- BaYCo<sub>4</sub>P<sub>4</sub> (space group P4/mmm, no. 123): PET-OMat-S (machine-learned potential) elastic constant C44 63.22 GPa, Poisson's ratio (Hill average) 0.253, longitudinal speed of sound in a polycrystal 5.352 km/s, transverse speed of sound in a polycrystal 3.076 km/s, elastic Debye temperature 404.0 K
- Ba2Ag6As5 (space group I4/mmm), neutral Ba vacancy, 26-atom cell: DFT (r2SCAN) mean outward shift of the defect site's first shell of neighbours -0.108 Å, largest shift of a host atom 0.301 Å
- BeZn<sub>3</sub>Se<sub>4</sub> (space group P-43m, no. 215): DFT (r2SCAN) formation energy -0.85 eV/atom
- Fe<sub>5</sub>Ir (space group P4/mmm, no. 123): PBEsol+DMFT largest lasting moment of a d shell in the paramagnet 2.268 μB, largest instantaneous moment of a d shell 2.606 μB
- Ba2AuP (space group R3m), (11-20) surface, 11.4 Å film: hybrid DFT (HSE06) ionization energy 3.04 eV
- magnesium metasilicate post-perovskite, Re<sub>Mg</sub> center, doped with 16.7% rhenium: DD-PBE0 (remark: doubtful) theoretical widest gap near the Fermi level 3.711 eV; vs observed: undoped MgSiO3 (enstatite, Pbca): band gap 8.8 eV (300 K, normal-incidence specular reflectance)
- (10-10) CoPt<sub>2</sub> surface (space group P-62m, no. 189), 6.3 Å slab: DFT (r2SCAN) density of states within about 0.2 eV of the Fermi level 0.967 states/eV per atom, spin polarisation near the Fermi level -64.33 %, largest spin moment on one atom 2.352 μB
- (111) Mg<sub>6</sub>Ga<sub>2</sub>N surface (space group Fm-3m, no. 225), 5.0 Å slab: r2SCAN+D3(BJ)+SOC (remark: doubtful) density of states within about 0.2 eV of the Fermi level 0.459 states/eV per atom
- (100) YBO<sub>2</sub>Se surface (space group Cmc2<sub>1</sub>, no. 36), 8.4 Å slab: hybrid DFT (HSE06) mean distance to the nearest neighbour 1.823 Å, distance between the film's outermost nuclei 6.304 Å, shortest distance between two atoms 1.319 Å
- (100) PoGa<sub>2</sub>Se<sub>4</sub> surface (space group I4/m, no. 87), 7.5 Å slab: DFT (LDA) (remark: doubtful: it includes the strain energy of another functional's geometry) surface energy 0.38 J/m2
- (101) Ti<sub>4</sub>NbGe<sub>3</sub> surface (space group I4/mcm, no. 140), 11.3 Å slab: HSE12s (remark: doubtful: it includes the strain energy of another functional's geometry) surface energy 1.94 J/m2
- (110) Mo<sub>2</sub>IrCo surface (space group P4/mmm, no. 123), 7.6 Å slab: DFT (r2SCAN) surface energy 3.17 J/m2